Formula & Symmetry & Theory & Volume [Å³/atom] \\
\hline
Ba4LaNi3O12 & R-3m & DFT-r2SCAN & 14 \\